We ran HSE06 on r²SCAN geometries on an O atom (bonded to 1 In, 1 Ga and 1 Zn; 3.67 Å from the defect) at an O vacancy holding two H (charge +2; as one H on metal and a hydroxyl; the missing O was bonded to 1 In, 1 Ga and 1 Zn; nearest metals Ga at 1.6 Å, Zn at 2.0 Å, Zn at 3.0 Å, In at 3.0 Å and In at 3.6 Å) in low-density a-InGaZnO₄ (ρ = 5.24 g/cm³) (remark: such values missed their lab check; a learned potential made the glass) and found that its nuclear quadrupole coupling constant C_Q of ¹⁷O is 5.55 MHz.